We ran r2SCAN meta-GGA on CoZr2P (space group P21/m) and found that its shear modulus is 87 GPa and its Young's modulus (Y) is 219 GPa.

When the (10-17) surface of ScInTe3 (space group R3m) is calculated with r2SCAN+rVV10, the surface formation energy is 0.52 J/m2.

When HfGeO4 (space group I41/a) is calculated with r2SCAN+rVV10, the ΔEf is -2.90 eV per atom.

We ran r2SCAN meta-GGA on a neutral N vacancy in AlTi2V2N3 (space group P63/mmc) and found that its net moment change per monovacancy (ΔM_vac) is 0.00 μ_B.